Calculated properties

Formula; Space group; System; Method; Result
cubic Ge2ZrSnO6; Fm-3m; -; DFT (LDA); calculated bandgap 1.7 eV
trigonal Mg3Zn5O8; P3m1; ordering with P3m1 symmetry, 38% of pairs unlike; rSCAN; calculated smallest direct gap 1.931 eV